Simulation summary

MACE-MPA-0 (machine-learned potential) run on Ge11C in P3m1, neutral Ge vacancy (site 6 of 11), 36-atom cell, C-rich finished: formation enthalpy = 0.9 eV
PBE+D3(BJ) run on β-Si3N4(0001) surface, slab thickness = 4.4 Å (remark: doubtful: it includes the strain energy of another functional's geometry) finished: surface formation energy = 3.1 J/m2; vs experiment: Si3N4 (phase not stated): mean surface energy = 1.8 J/m² (clean powder surface)
LDA run on HfSnO4(0 1 0) surface in Cmmm, slab thickness = 6.8 Å finished: electron affinity χ = 5.3 eV
r2SCAN run on MgMnZn2Cl8, free-standing 2D crystal finished: largest local magnetic moment (spin contribution) = 4.439 μ_B, ΔE_mix vs. isostructural 2D MnZnCl4 and 2D MgZnCl4 = 0.222 meV per atom
r2SCAN run on TaSe2, As-on-Se substitution (AsSe) in a sheet, 1 out of 24 (remark: doubtful: it includes the strain energy of another functional's geometry) finished: ΔE_sub = 1.7 eV
PBE run on Sr2CuO3 in Immm finished: density of states within about 0.2 eV of the Fermi energy = 0.122 states/eV per atom
optB88-vdW run on SrS, (001) surface slab, ca. 9 Å thick, outermost strontium exchanged for calcium finished: electron affinity χ = 2.3 eV
r2SCAN run on SnGe(11-20) surface in P63mc, hydrogen-terminated film, 6.5 Å thick finished: electron affinity χ = 3.1 eV